DFT (r2SCAN) predicts that amorphous As$_{23}$Ge$_{18}$Se$_{35}$Si$_{24}$ (remark: a learned potential made the glass) has a static relative permittivity of 12.4.
r²SCAN+rVV10 predicts that amorphous C89Si11 at 3.020 g/cm³ (remark: a learned potential made the glass) has an elastic modulus of 486 GPa, a mean coordination number of 3.67, a bond length (mean) of 1.611 angstrom, a per-atom formation energy of 0.611 eV/atom and a p of 8.7 GPa.
DFT (r2SCAN) gives amorphous Hf74Sc26 oxide (remark: a learned potential made the glass) a static relative permittivity of 20.1.
r²SCAN+rVV10 predicts that amorphous In$_{0.82}$Zn$_{0.13}$Si$_{0.05}$O$_{1.46}$ (remark: a learned potential made the glass) has a mass density of 6.573 g/cm3, an elastic modulus of 108 GPa, an average cation coordination of 5.41, a bond length (mean) of 2.128 angstrom and a per-atom formation energy of -1.83 eV/atom.